Y2IrRh3Ge4 [P-4m2], neutral iridium self-interstitial, calculated in a cell of 30 atoms | r²SCAN-L | average DOS within approximately ±0.4 eV of the Fermi level 0.441 states/eV per atom
KHBr2 (100) [I4/mcm], 14.5-Å-thick slab | HSE06 hybrid DFT | theoretical Eg (direct) 5.572 eV
Ag2SnSiTe4 [Fmm2] | DFT (PBEsol) | average DOS within approximately ±0.4 eV of the Fermi level 0.120 states/eV per atom
Y5ScAl4 [P4/mmm] | BEEF-vdW | average DOS within approximately ±0.2 eV of the Fermi level 0.684 states/eV per atom
Hf4ZnN2S [P-6m2], carbon substitutional on nitrogen, 1/8 substitution | r2SCAN meta-GGA | average DOS within approximately ±0.4 eV of the Fermi level 0.274 states/eV per atom
K2PbMoWO8 [R3m] | r2SCAN meta-GGA | V/N 16.8 Å³/atom
Mg2In9Bi [P4/mmm], calcium substitutional on magnesium, 1/4 substitution | DFT (PBEsol) | average DOS within approximately ±0.4 eV of the Fermi level 0.441 states/eV per atom
orthorhombic CaTiO3 [Pnma], V substituting for Ti, 1 in 8 | r2SCAN meta-GGA | total spin magnetic moment of the cell 1 μB | maximum atom-resolved spin moment 0.797 μB
LuH2Br [R-3m], atomically thin sheet, 1L nanosheet | r²SCAN+D3(BJ) | ionization potential (IP) 4.92 eV
La4AgAl [P4/mmm], neutral La vacancy (next to 1 Ag, 4 Al and 9 La), 24-atom cell | r2SCAN meta-GGA | average DOS within approximately ±0.4 eV of the Fermi level 0.991 states/eV per atom
MgSc4Ir2Cu [R-3m], neutral copper-on-magnesium antisite defect, relative to the pure elements, supercell of 32 atoms | r²SCAN+SOC (remark: doubtful: it includes the strain energy of another functional's geometry) | defect formation enthalpy ΔHf -0.46 eV
W3Cr2N5 [P-6m2], vanadium substitutional on tungsten (site 2 of 2), 1/12 substitution | r2SCAN meta-GGA | average DOS within approximately ±0.4 eV of the Fermi level 0.696 states/eV per atom
Y3Ag3Ga8 [C2/m], scandium substitutional on yttrium (17-fold site), 1/6 substitution | HSE06 hybrid DFT (remark: doubtful: it includes the strain energy of another functional's geometry) | energy of substitution 0.62 eV
HfTiSi2O8 [Cm], neutral vacant oxygen site (site 3 of 8), calculated in a cell of 36 atoms | r²SCAN0 (remark: doubtful: differences from other cells or methods may come from unequal k-meshes, smearings or other settings) | maximum atom-resolved spin moment 0.703 μB
Cd4HgSTe4 (11-20) [R3m], 4.5-Å-thick slab | HSE06 hybrid DFT | nearest-neighbor distance averaged over all atoms 2.671 angstrom | film thickness t from the outermost nuclear positions 2.929 angstrom | smallest interatomic separation 2.464 angstrom
chalcopyrite CdGeAs2 [I-42d], Cr substituting for Ge, 25% Cr | DFT-LDA | theoretical energy of the lowest unoccupied state relative to the highest occupied state 0.000 eV
beta′-Mg9Si5, gallium substitutional on silicon (site 2 of 3), 1/10 substitution | PBEsol+D3 | average DOS within approximately ±0.4 eV of the Fermi level 0.218 states/eV per atom
Zr2Ir3PtSi4 [P-4m2], neutral vacant iridium site (5-fold site), calculated in a cell of 40 atoms | r²SCAN+rVV10 | average DOS within approximately ±0.4 eV of the Fermi level 0.350 states/eV per atom
VW, (001)-oriented film, ≈9-Å-thick layer, film plane {110} in the underlying cubic frame, outermost V exchanged for Hf | r2SCAN meta-GGA | electron work function 4.80 eV
RhPd2In4 [I4/mmm], neutral vacant rhodium site, relative to the pure elements, supercell of 28 atoms | DFT (PBEsol) | defect formation enthalpy ΔHf 0.81 eV
Al2Se2S3 [C2/m] | PBEsol+D3 | CBM effective mass 0.27 m_0
HfZr12Zn3 [P4/mmm], neutral Zr vacancy (site 2 of 5), 32-atom cell, from the pure elements | optB88-vdW (remark: doubtful: it includes the strain energy of another functional's geometry) | defect formation enthalpy ΔHf 1.71 eV
PdAu4Ag3, (100)-oriented film, approximately 10 Å in thickness, {110}-oriented in the parent tetragonal frame, cadmium in place of the outermost silver | DFT (PBEsol) | nearest-neighbor distance averaged over all atoms 2.821 angstrom | thickness d from the bottommost to the topmost atom 8.468 angstrom | nearest-neighbor distance between a substituted site and the rest of the film 2.860 angstrom
Mg3Ga2Al (010) [Ibam], 14.2-Å-thick slab | r2SCAN meta-GGA (remark: doubtful) | average DOS within approximately ±0.2 eV of the Fermi level 0.292 states/eV per atom